Simulation summary

compound  symmetry  system  method  net magnetization [μB/atom]
ZrSc₂Ir₆Co₃  C2/m, No. 12  -  r2SCAN+rVV10  0.6
NdNi₂Ge₂  I4/mmm, No. 139  -  r2SCAN  0.7
(11-20) Co₅Pd₃ surface  R3m, No. 160  thickness t = 6.5 Å  r2SCAN  1.3
(0 0 1) VNbO₄ surface  P2/c, No. 13  thickness t = 7.5 Å  HSE06  0.3
(10-10) Ti₆MnP₂ surface  P-62m, No. 189  thickness t = 5.9 Å  PBEsol  0.4
(1 0 0) Co₄Ni₅ surface  I4/mmm, No. 139  thickness t = 7.4 Å  SOGGA  1.1
NbNiSi₂  P4/nmm, No. 129  -  WC  0.0
(10-11) B35 iron germanide surface  -  thickness t = 4.8 Å  HSE12s  1.4
(1 1 0) CoPt₂Ni surface  Pmm2, No. 25  thickness t = 4.3 Å  PBEsol  0.9
(0 0 1) oP10-iron tetraboride surface  -  thickness t = 7.5 Å  PBEsol  0.1
CePt  Cmcm  -  r2SCAN  0.4
(10-11) CaIr₂O₆ surface  P-31m, No. 162  thickness t = 13.2 Å  MVS  0.4